First-principles data

When La3Ag2In4 (C2/m) is calculated with r2SCAN, the bulk modulus is 59 GPa.